First-principles data

tetragonal Ag3Ni2F7 (space group I4/mmm, #139) by r2SCAN+U and HSE06 -> electronic part of the relative permittivity (ε_el) 2.79, ionic permittivity 15.3, optical refractive index 1.67, n_max − n_min 0.012, optical reflectivity at photon energies below E_g 0.063, high-frequency polarizability α_∞ 13.9 Å³ per formula unit